Simulation summary

VCoNiZn (P4mm) by r²SCAN => Curie point Tc 179 K, ΘCW 181 K
Cr7TiO12 (P1) by r²SCAN => Curie point Tc 206 K, magnetic transition temperature from mean-field theory (MFT) 329 K, ΘCW -164 K, width of the magnon spectrum 230 meV, quadratic spin-wave dispersion coefficient 828 meV Å², micromagnetic exchange constant 3.4 pJ/m
La4SnBi2 (No. 122) by r²SCAN => Curie point Tc 191 K, magnetic transition temperature from mean-field theory (MFT) 259 K, ΘCW 259 K, width of the magnon spectrum 442 meV
CoNi4Al5 (No. 123) by r²SCAN => Curie point Tc 143 K, width of the magnon spectrum 280 meV
ScNi2B2 (No. 139) by r²SCAN => Curie point Tc 36 K, magnetic transition temperature from mean-field theory (MFT) 44 K, ΘCW 44 K, quadratic spin-wave dispersion coefficient 231 meV Å², micromagnetic exchange constant 0.66 pJ/m
La2Si (No. 62) by r²SCAN => Curie point Tc 394 K, magnetic transition temperature from mean-field theory (MFT) 776 K, ΘCW 771 K, width of the magnon spectrum 853 meV
ZrTiSn (No. 129) by r²SCAN => Curie point Tc 126 K, magnetic transition temperature from mean-field theory (MFT) 335 K, ΘCW 335 K
Sc6FeSb2 (No. 189) by r²SCAN => Curie point Tc 177 K, magnetic transition temperature from mean-field theory (MFT) 242 K, ΘCW 242 K, width of the magnon spectrum 93 meV
La2EuS4 (No. 122) by r2SCAN+U => Curie point Tc 2.2 K, magnetic transition temperature from mean-field theory (MFT) 3.7 K, ΘCW 3.7 K, width of the magnon spectrum 0.54 meV, quadratic spin-wave dispersion coefficient 0.83 meV Å², micromagnetic exchange constant 0.01 pJ/m
A15 Ta3Au (No. 223) by r²SCAN => Curie point Tc 18 K
Ba2CaAsO6 (No. 225) by r²SCAN => Curie point Tc 108 K, quadratic spin-wave dispersion coefficient 611 meV Å², micromagnetic exchange constant 1.7 pJ/m
Sr2MgPtO6 (R-3) by r²SCAN => Curie point Tc 104 K
Hf6CrSb2 (P-62m) by r²SCAN => Curie point Tc 125 K, magnetic transition temperature from mean-field theory (MFT) 367 K, ΘCW 367 K, width of the magnon spectrum 178 meV
Ag2ScF6 (Pnnm) by r²SCAN => Curie point Tc 18 K, quadratic spin-wave dispersion coefficient 78 meV Å², micromagnetic exchange constant 0.21 pJ/m
MnAl10 (No. 227) by r²SCAN => Curie point Tc 502 K, magnetic transition temperature from mean-field theory (MFT) 664 K, ΘCW 664 K, width of the magnon spectrum 244 meV
LaZnIn (No. 194) by r²SCAN => Curie point Tc 27 K, magnetic transition temperature from mean-field theory (MFT) 31 K, ΘCW 31 K